DFT results

Q: What does HSE06 on r2SCAN geometries give for an O atom (bonded to 2 In, 1 Ga and 1 Zn; 3.23 Å from the defect) at interstitial H (charge -1; as a hydroxyl; nearest metals Ga at 2.4 Å, Zn at 2.6 Å, Ga at 2.6 Å, In at 2.7 Å and In at 2.9 Å) in a-InGaZnO4 (cooling rate 3 K/ps) (remark: such values missed their lab check; a learned potential made the glass; metals trap two of the electrons, and in HSE06 such forms are almost never as stable as charge +1; includes a lasting rearrangement of the glass)?
A: The quadrupole coupling C_Q of ¹⁷O is 1.82 MHz.